First-principles data

compound	symmetry	case	functional	remark	surface energy [J/m²]	measured
CdZnS4	P21/c	(10-2) surface	DFT-r2SCAN	-	0.4	-
(3 1 1)-oriented Zr₉S surface	Fddd, #70	-	DFT-r2SCAN	-	1.6	-
(0 1 0)-oriented AlNbO₃ surface	Pca2₁, #29	-	DFT-r2SCAN	-	1.6	-
(0 0 1)-oriented Sc₃TiN₃ surface	Cm, #8	-	DFT-r2SCAN	-	2.0	-
Ba2YO4	I4/mmm	(001) surface	DFT-r2SCAN	-	0.3	-
(0 1 0)-oriented ScPtZn surface	Cmcm, #63	-	DFT-r2SCAN	-	1.4	-
(1 1 -1)-oriented FeSbSe surface	P2₁/c, #14	nonmagnetic calculation	r2SCAN+rVV10	-	1.4	-
(3 1 1)-oriented InP surface	-	-	r2SCAN+rVV10	may be polar	1.0	InP (F-43m): surface energy 0.86 J/m² ((110) face, fracture surface energy)
(01-14)-oriented Cd₂GaAsS₂ surface	P3m1, #156	-	r2SCAN+rVV10	-	0.7	-
(2 3 0)-oriented HgGa₂GeP₄ surface	Pmn2₁, #31	-	DFT-r2SCAN	-	0.6	-
Sc3HfTc2Al2	Pn-3m	(110) surface	DFT-r2SCAN	-	1.9	-
(0001)-oriented CsPt₂As₃ surface	R-3m, #166	-	DFT-r2SCAN	-	0.1	-
(01-12)-oriented ZnSn(BO₃)₂ surface	R-3, #148	-	DFT-r2SCAN	-	1.0	-
(1 0 1)-oriented BaZnI₄ surface	P2₁/c, #14	-	DFT-r2SCAN	-	0.1	-
(3 3 1)-oriented NiSn₂ surface	Fm-3m, #225	nonmagnetic calculation	DFT-r2SCAN	-	0.7	-
(2 1 2)-oriented KAcS₂ surface	P4/mmm, #123	-	r2SCAN+rVV10	perhaps lowered by a distortion	0.6	-